Calculated properties

- α-cristobalite SiO2(101) bearing 4.9 single silanols per nm² plus 2.5 added HF per nm², one impact of a neutral 25 eV Ar atom, normal incidence at 0 K, aimed 0.1 Å off the highest Si, the path missing an F 0.4 Å above the top by 0.65 Å and an Si 1.1 Å below the top by 0.10 Å: r2SCAN molecular dynamics (remark: the total energy wasn't well conserved; one trajectory, not a mean) greatest recoil energy of any of the slab's Si atoms 2.09 eV, greatest recoil energy of any of the slab's O atoms 3.09 eV, greatest recoil energy of any of the slab's H atoms 0.31 eV, greatest recoil energy of any of the slab's F atoms 11.70 eV